First-principles data

transition-state theory on HSE06-D3(BJ)//r2SCAN+rVV10 run on dried amorphous SiO2, with strained, exposed Si and 1.4 free OH per nm², reaction Ru(EtCp)2 → RuC14H17* + H* (Ru(EtCp)2 = bis(ethylcyclopentadienyl)ruthenium) at a full inhibitor layer of aniline (bound by aniline → C6H6N* + H*; 1.4 per nm²), 1.45 nm² cell, gas at 10 Pa (remark: not checked against measurements; one patch of a glass that a learned potential made; the product can fall back, so it assumes a further step that takes 1 s; the slab has a lower form; with estimated vibrations) finished: log10 of net reaction events per site per second at 150 °C, disregarding competing reactions = -21.7, log10 of net reaction events per site per second at 250 °C, disregarding competing reactions = -20.2, log10 of net reaction events per site per second at 350 °C, disregarding competing reactions = -19.5
transition-state theory on ωB97M-V//r2SCAN+rVV10 run on a-HfO2 with a surface OH coverage of 6.7 per nm², reaction O-H* + HfCl4 → O-HfCl3* + HCl at a full inhibitor layer of pinacolborane (bound by HBpin + H* → BC6H12O2* + H2; 3.3 per nm²), 1.19 nm² surface unit cell, gas-phase pressure of 10 Pa (remark: not checked against measurements; from a constrained structure, not a true saddle; includes a rearrangement of the surface; one patch of a glass that a learned potential made; other bonds change too; the separated products may be too high; the true top may be higher; with estimated vibrations) finished: log10 of net reaction events per site per second at 150 °C, disregarding competing reactions = -15.3, log10 of net reaction events per site per second at 250 °C, disregarding competing reactions = -12.6, log10 of net reaction events per site per second at 350 °C, disregarding competing reactions = -10.8
transition-state theory on optB88-vdW//r2SCAN+rVV10 run on bare Cu(111) surface, reaction [C8H17O3P]H* + Hf(NMe2)4 → [C8H17O3P]Hf(NMe2)3* + HNMe2 (Hf(NMe2)4 = tetrakis(dimethylamido)hafnium) at a full inhibitor layer of octylphosphonic acid (bound by OctPO3H2 → PC8H18O3* + ½ H2; 5.4 per nm²), less one molecule per cell,, 1.48 nm² surface unit cell, gas-phase pressure of 10 Pa (remark: not checked against measurements; from a constrained structure, not a true saddle; the final products' energy is unknown; the reference layer relaxed to a lower form; with estimated vibrations) finished: log10 of net reaction events per site per second at 150 °C, disregarding competing reactions = -51.1, log10 of net reaction events per site per second at 250 °C, disregarding competing reactions = -42.4, log10 of net reaction events per site per second at 350 °C, disregarding competing reactions = -36.4
transition-state theory on optB88-vdW//r2SCAN+rVV10 run on clean TiN(100), reaction Ru(tmm)(CO)3 → Ru(tmm)(CO)2* + CO* (Ru(tmm)(CO)3 = tricarbonyl(trimethylenemethane)ruthenium) at a full inhibitor layer of methanesulfonic acid (bound by MeSO3H → CH3SO3* + ½ H2; 5.6 per nm²), 1.78 nm² surface unit cell, gas-phase pressure of 10 Pa (remark: not checked against measurements; a surface atom is drawn up, over an unknown barrier; from a constrained structure, not a true saddle; its electronic state is in doubt; the final products' energy is unknown; with estimated vibrations) finished: log10 of net reaction events per site per second at 150 °C, disregarding competing reactions = -67.7, log10 of net reaction events per site per second at 250 °C, disregarding competing reactions = -55.2, log10 of net reaction events per site per second at 350 °C, disregarding competing reactions = -46.7
transition-state theory on optB88-vdW//r2SCAN+rVV10 run on bare W(110) surface, reaction SiH2I2 → SiH2I* + I* at a full inhibitor layer of aniline (bound by aniline → C6H6N* + ½ H2; 2.7 per nm²), less one molecule per cell,, 1.48 nm² surface unit cell, gas-phase pressure of 10 Pa (remark: not checked against measurements; an upper limit; its electronic state is in doubt; with estimated vibrations) finished: log10 of net reaction events per site per second at 250 °C, disregarding competing reactions = 4.1, log10 of net reaction events per site per second at 400 °C, disregarding competing reactions = 4.1, log10 of net reaction events per site per second at 550 °C, disregarding competing reactions = 4.0
transition-state theory on rev-vdW-DF2//r2SCAN+rVV10 run on amorphous Al2O3 with 7.2 OH per nm², reaction O-H* + MoO2Cl2 → O-MoO2Cl* + HCl at a full inhibitor layer of octylphosphonic acid (bound by OctPO3H2 → OctPO3H2*; 4.5 per nm²), less one molecule per cell,, 1.11 nm² cell, gas at 10 Pa (remark: not checked against measurements; from a constrained structure, not a true saddle; one patch of a glass that a learned potential made; the reference layer relaxed to a lower form; the slab has a lower form; the top may be a constrained point on the way into the layer; with estimated vibrations) finished: log10 of net reaction events per site per second at 250 °C, disregarding competing reactions = -5.7, log10 of net reaction events per site per second at 400 °C, disregarding competing reactions = -4.6, log10 of net reaction events per site per second at 550 °C, disregarding competing reactions = -3.8
transition-state theory on optB88-vdW//r2SCAN+rVV10 run on bare Ru(0001) surface, reaction Ru(tmm)(CO)3 → Ru(tmm)(CO)2* + CO* (Ru(tmm)(CO)3 = tricarbonyl(trimethylenemethane)ruthenium) at a full inhibitor layer of butanoic acid (bound by nPrCOOH → C4H7O2* + ½ H2; 6.3 per nm²), 1.57 nm² surface unit cell, gas-phase pressure of 10 Pa (remark: not checked against measurements; a surface atom is drawn up, over an unknown barrier; from a constrained structure, not a true saddle; the final products' energy is unknown; the inhibitors move aside, over an unknown barrier; the top may be a constrained point on the way into the layer; with estimated vibrations) finished: log10 of net reaction events per site per second at 150 °C, disregarding competing reactions = -75.4, log10 of net reaction events per site per second at 250 °C, disregarding competing reactions = -61.2, log10 of net reaction events per site per second at 350 °C, disregarding competing reactions = -51.6